Computed values

formula; case; theory; Bader charge of As (mean over 4 atoms 2.6 Å from the defect's centre) [e]; Bader charge of Ga (mean over 11 atoms 4.0 Å from the defect's centre) [e]
ZB GaAs; Na dopant on a Ga site, in the q = -2 charge state; r²SCAN; -0.79; 0.66